DFT results

GaSnBi (I4mm), -1% biaxial strain in the (100) plane
functional: r²SCAN
lattice constant c: 12.06 Å
density: 8.582 g/cm³
mean distance to the nearest neighbour: 3.055 Å
shortest distance from Bi to its first shell of neighbours: 3.140 Å
longest distance from Bi to its first shell of neighbours: 3.614 Å
strain normal to the (100) plane: 1.445 %

chalcopyrite CuBSe₂, +0.5% biaxial strain in the (100) plane
functional: HSE06
lattice constant c: 9.626 Å
density: 5.659 g/cm³
mean distance to the nearest neighbour: 2.163 Å
shortest distance from B to its first shell of neighbours: 2.080 Å
longest distance from B to its first shell of neighbours: 2.083 Å
strain normal to the (100) plane: -0.483 %